{"compound": "cubic intermetallic TiNbVW", "space_group": "#216", "method": "r²SCAN", "electronic DOS in a window of about ±0.2 eV centered on the Fermi energy [states/eV per atom]": 1.608, "mean magnitude of the group velocity on the Fermi surface [10⁵ m/s]": 3.859}
{"compound": "In2Al2P3Sb", "space_group": "Pmm2", "method": "vdW-DF-C09", "computed band gap [eV]": 0.4}